Simulation summary

HSE06 run on interstitial F near the interface of Si4O5N2 on Si(001), 0.6 Å into the amorphous Si4O5N2 from interface 2, bonded to 1 Si at charge +1, bonded to 1 Si at charge -1 (remark: one site in one model; includes a wider rearrangement of the stack; its rebonding leaves an atom further out short of a bond; the defect moves or rebonds away from this site; this method missed its lab check) finished: Hubbard U of the defect level, U_eff, with q = 0 as the middle charge state = 0.45 eV
HSE06 run on interstitial oxygen near the interfaces of a HfO2/SiO2 bilayer dielectric on Si(110), 1.6 Å into the amorphous HfO2 from interface 3, the second interface of SiO2 with HfO2, bonded to 2 Hf + 1 O at charge 0, bonded to 3 Hf at charge -2 (remark: one site in one model; the defect moves or rebonds away from this site; its depth differs with its charge; this method missed its lab check) finished: Hubbard U of the defect level, U_eff, with q = -1 as the middle charge state = -1.11 eV